compound; space group; system; theory; remark; result; experiment
Na2H2ClF3; #6; +4.5% biaxial strain in the (001) plane; sX-LDA; -; computed band gap 5.58 eV; -
PbIn2S2Te2; #160; -; rVV10; -; lowest optical-branch frequency at the BZ center (negative for an imaginary mode) -35.63 cm⁻¹; -
RhSn2; I4/mcm; +3% biaxial strain in the (110) plane; r2SCAN; -; strain along the (110) plane normal -2.327 %; -
Y2SH4; R-3m; -; PBEsol; -; computed band gap 0.80 eV; -
Rb2RuO2Cl4; #139; on the lattice of Cs2RuO2Cl4; PBEsol; -; "average high-frequency dielectric constant 2.781; static refractive index n(0) averaged over directions 1.668"; -
Ga3Al2As4Sb; #160; on the lattice of Ga3Al2P4Sb; PET-OMAD-S (machine-learned potential); without LO-TO splitting; highest phonon wavenumber at q = 0 (without LO–TO splitting) 399 cm⁻¹; -
Na3HF2; #71; -; PBEsol; doubtful; hole effective mass mh* harmonically averaged over directions 3.358 m_e; -
CuHfSn; #186; -; HISS; -; average DOS within approximately ±0.2 eV of the Fermi level 0.276 states/eV per atom; -
In5Ga2Sb3As4; #160; -; vdW-DF3-opt2; doubtful: it includes the strain energy of another functional's geometry; formation energy from the elements -0.13 eV/atom; -
CaO2 (calcium peroxide); #33; -; AM05; -; computed band gap 3.57 eV; -
Zr3Mo; Immm; -; RPA@r2SCAN; -; formation energy from the elements 0.02 eV/atom; -
Y2Co2Ga; #71; -; HSE06; -; formation energy from the elements -0.14 eV/atom; -
W2SeO5; #139; -; HSE06; -; bulk modulus 214 GPa; -
CrMo2Ru6Si3; #71; -; r2SCAN; doubtful: it relaxed to a cell whose proportions differ from the given one's by over 8%; formation energy from the elements -0.27 eV/atom; -
wurtzite InN; P63mc; +1.8% shear strain between [1-100] and [11-20]; PBEsol on HSE06 bands with spin–orbit coupling; doubtful; one-third of the trace of the hole mobility tensor at room temperature 80.83 cm² V⁻¹ s⁻¹; unstrained InN (wurtzite, P63mc): hole mobility 30 cm²/(V s) (300 K)
La2NiP2; #139; -; r2SCAN; without LO-TO splitting; highest phonon wavenumber at q = 0 (without LO–TO splitting) 414 cm⁻¹; -
Pb4SnSe2Te3; #160; -1.5% biaxial strain in the (0001) plane; HSE06; -; V/N 31.4 Å³/atom; -
HfZrTa2Ge2; #107; -; PBEsol; -; "average DOS within approximately ±0.2 eV of the Fermi level 0.459 states/eV per atom; shear modulus (VRH average) 68.84 GPa; Hill-averaged Young's modulus 181.2 GPa; elastic tensor component C11 212.7 GPa; elastic tensor component C12 181.9 GPa; elastic tensor component C13 91.00 GPa"; -
Sr2MnO3; Immm; -0.5% uniaxial strain along [010]; r2SCAN+rVV10; -; net magnetization 0.58 μB/atom; -
Ti2VAlC2; #156; -; MACE-MPA-0 (machine-learned potential); -; formation energy from the elements -0.72 eV/atom; -
ScZrRuCo; F-43m; on the lattice of ScZrRuIr; HSE06; -; "electron spin polarization in an energy window around EF -0.21 %; maximum site-projected spin moment 1.631 Bohr magnetons"; -
KTaF6 (potassium hexafluorotantalate); #225; -; PBEsol; doubtful: two programs disagree under PBEsol; lowest optical-branch frequency at the BZ center (negative for an imaginary mode) 15.83 cm⁻¹; -
Cs2CdZrO4; #82; -; LDA; -; bulk modulus 49 GPa; -
L12 Ni3Ge; #221; -; r2SCAN; doubtful; ρ 9.368 g/cm³; -